Crystal & Space group & Theory & RPA equilibrium volume [Å³/atom] \\
\hline
triclinic AlSbO$_4$·H$_2$O & P$\bar{1}$, No. 2 & the RPA on the volume (on r²SCAN's orbitals) & 10.32 \\
orthorhombic Mg$_2$S$_3$Zn & Cmc2$_1$, No. 36 & the RPA on the volume (on r²SCAN's orbitals) & 21.53 \\